Task: estimate the PBEsol (partly with r2SCAN force constants) + T-matrix and Boltzmann transport result for a lithium dopant on a carbon site in 4H-silicon carbide (4H polytype, C k site, charge state +1, off-site Li resembling an interstitial-vacancy pair, free-carrier scattering neglected, directionally averaged) (remark: the same calculation in r2SCAN missed its lab check on dopants that give free carriers; the defect's scattering is probably a little low; from a small supercell, whose images affect the defect strongly; sensitive to a small gap between the defect's levels).
Answer: critical defect concentration for a 10% drop in κL at 300 K 1.4e+18 per cm³ and critical defect concentration for a 50% drop in κL at 300 K 2.6e+19 per cm³